Simulation summary

H/GaN(0001), reaction GeH4(g) + H* → GeH3* + H2(g) (exchange with a surface group; the molecule's H atom bonds to the surface group's H atom, and the rest of the molecule stays on the surface) at a surface Ga atom, H on 3 of every 4 surface atoms, 1.05 nm² slab cell | r2SCAN+rVV10 | Bader charge on the reacting Ga atom in the transition state 1.64 e | Bader charge on the reacting Ge atom in the transition state 0.62 e
clean β-Ga2O3(010) surface, ligand transfer O* + SiF4 → O-SiF3* + F*, which hands F to a top Ga atom (originally bonded to 3 O), surface unit cell of 1.37 nm² | r2SCAN+rVV10 (remark: the saddle covers only a later part of the step; the surface is metastable, as it has a lower form) | Bader charge on the reacting Ga atom in the transition state 1.98 e | Bader charge on the reacting O atom in the transition state -1.48 e | Bader charge on the reacting Si atom in the transition state 3.37 e | Bader charge on the reacting F atom in the transition state -0.74 e